| Compound | Space group | Case | Theory | Result |
|---|---|---|---|---|
| ZnYAsO | P4/nmm | (101) slab, terminated by Y over ZnO | r²SCAN | vertical relaxation of surface yttrium (negative towards the centre of the slab) -0.25 Å |
| ordered Cd0.25Zn0.75Se | P-43m | - | r²SCAN | formation energy from the elements -0.81 eV per atom |